Computed values

Crystal & Space group & Case & Functional & Remark & Activation energy for net-transport (non-tracer) diffusion of Hf along the c axis at 300 °C [eV] & lg D of Hf parallel to c at 100 °C, mass-transport diffusivity rather than tracer diffusivity, D in cm² s⁻¹ & lg D of Hf parallel to c at 300 °C, mass-transport diffusivity rather than tracer diffusivity, D in cm² s⁻¹ & lg D of Hf parallel to c at 400 °C, mass-transport diffusivity rather than tracer diffusivity, D in cm² s⁻¹ \\
\hline
tetragonal Al-Hf compound Al3Hf & I4/mmm & stoichiometric composition, Strukturbericht D0_22 & RPBE + transition-state theory with r2SCAN vibrations & the same calculation in r2SCAN missed its lab check on diffusion in compounds; a lower path may exist & 4.24 & -57.6 & -37.7 & -32.2 \\